First-principles data

Calculations on electron-impact ion-pair formation from gas-phase AsO2H giving rearranged As(O)H⁺ and O⁻ with r2SCAN-D4//ωB97X-D3(BJ) (remark: not checked against measurements) yield a thermodynamic threshold (T = 0 K) of 10.53 eV. With PBE0-D3(BJ)//ωB97X-D3(BJ), we obtain for the gas-phase dissociative ionization e⁻ + SnHEt2 → SnHEt + C2H5⁺ + 2 e⁻ (remark: not checked against measurements) a thermodynamic threshold (T = 0 K) of 9.71 eV. Calculations on the gas-phase dissociative ionization e⁻ + BH3(AsH3) → BH3 + AsH3⁺ + 2 e⁻ with B2GP-PLYP-D3(BJ)//ωB97X-D3(BJ) (remark: not checked against measurements) yield a thermodynamic threshold (T = 0 K) of 10.25 eV. With r2SCAN-D4//ωB97X-D3(BJ), we obtain for the gas-phase dissociative ionization e⁻ + AsOI → AsI⁺ + O + 2 e⁻ (remark: not checked against measurements) a thermodynamic threshold (T = 0 K) of 13.53 eV.